{"formula": "(010)-oriented MgMnBi2S4Cl2 surface", "sg": "C2/m", "case": "film 7.7 angstroms in thickness", "xc": "r²SCAN", "remark": "not the ground state", "ionization potential [eV]": 5.58}
{"formula": "strontium calcium titanium nitride SrCaTi2N4", "sg": "P4mm", "case": "neutral Ti vacancy (V_Ti) (site 1 of 2), pure-element reservoirs, 32-atom supercell", "xc": "SevenNet-l3i5 (machine-learned potential)", "formation energy [eV]": 9.80}
{"formula": "Ta4NbC4", "sg": "I4/m", "xc": "HISS+SOC", "density of states within about 0.2 eV of the Fermi level [states/eV per atom]": 0.277}
{"formula": "InGa5P6", "sg": "Pm", "case": "neutral Ga vacancy (site 2 of 5), 24-atom cell, from the pure elements", "xc": "PBEsol", "remark": "doubtful", "formation energy [eV]": 4.25}
{"formula": "vanadium tungsten nitride V3W3N4", "sg": "P4mm", "case": "neutral N vacancy (Vac_N) (site 3 of 4), 40-atom simulation cell", "xc": "rev-vdW-DF2", "density of states within about 0.4 eV of the Fermi level [states/eV per atom]": 0.517}
{"formula": "Cd8S5SeTe2", "sg": "Pmm2", "case": "neutral Se-on-Te antisite, 32-atom cell, from the pure elements", "xc": "r²SCAN+D4", "remark": "doubtful: it includes the strain energy of another functional's geometry", "formation energy [eV]": -0.47}
{"formula": "9R-BaGeO3", "sg": "R-3m", "xc": "SCAN+rVV10", "formation energy [eV per atom]": -2.54}
{"formula": "PbCdSeTe", "sg": "R3m", "case": "S on the Te site (S_Te), 1 out of 7", "xc": "DD-PBE0", "calculated widest gap near the Fermi level [eV]": 1.843, "calculated gap between filled and empty levels [eV]": 1.843}
{"formula": "(11-20)-oriented V4InC2Sb surface", "sg": "P-6m2", "case": "film 7.7 angstroms in thickness", "xc": "HSE06", "work function [eV]": 4.04}
{"formula": "CuCNS", "sg": "P6_3mc", "case": "Se on the N site (Se_N), 1 out of 8", "xc": "r²SCAN", "lattice constant a [Å]": 3.794, "lattice constant c [Å]": 11.11, "mean distance from the doped site to its nearest neighbour [Å]": 1.706, "change in volume per atom [%]": 2.131}
{"formula": "calcium iridium phosphide CaIrP", "sg": "I4_1md", "case": "(110) surface, film 11.7 angstroms in thickness", "xc": "r²SCAN+SOC", "density of states within about 0.2 eV of the Fermi level [states/eV per atom]": 0.348}
{"formula": "(110)-oriented Pb2SeTe surface", "sg": "Pmn2_1", "case": "film 12.6 angstroms in thickness", "xc": "PBEsol", "ionization potential [eV]": 4.56}
{"formula": "MgHg2Se3", "sg": "Imm2", "case": "(010) surface, 12.9 Å film", "xc": "GW (G₀W₀@r²SCAN)", "calculated smallest direct gap [eV]": 2.005}
{"formula": "francium chromium selenide FrCrSe2", "sg": "R3m", "case": "(11-20) surface, film 3.9 angstroms in thickness", "xc": "rMGGAC", "remark": "doubtful", "work function [eV]": 3.38}
{"formula": "(010)-oriented CsBF4 surface", "sg": "Pnma", "case": "film 8.7 angstroms in thickness", "xc": "PET-MAD-S 1.6+D3(BJ) (machine-learned potential)", "surface energy [J/m²]": 0.25}
{"formula": "(100)-oriented Hf5C4N surface", "sg": "C2/m", "case": "film 9.4 angstroms in thickness", "xc": "HISS", "density of states within about 0.2 eV of the Fermi level [states/eV per atom]": 0.360}